First-principles data

* orthorhombic Hf₂Cu₃Ga in Fmmm, orthorhombic: DFT-r2SCAN volume 15.5 Å³ per atom
* tetragonal Ti₅Ga₂Ge in I4/mcm, tetragonal: DFT-r2SCAN volume 16.4 Å³ per atom
* trigonal ScCu₂P₂ in P-3m1, trigonal: DFT-r2SCAN volume 15.4 Å³ per atom
* hexagonal Sc₄SeS₃ in P6₃/mmc, hexagonal: DFT-r2SCAN volume 18.3 Å³ per atom